Calculated properties

pentahydroborite (CaB2O(OH)6·2H2O), (100)-oriented surface, terminated by H over O
functional: r2SCAN+rVV10
filled surface states above valence top: 0.34 eV
empty surface states below conduction bottom: 0.10 eV
tensile surface stress averaged over directions: -0.1 N/m